- MnCoNi2 [Pmmm, orthorhombic], -0.5% strain applied along the [001] axis: PW91 magnetic moment 0.00 Bohr magnetons per atom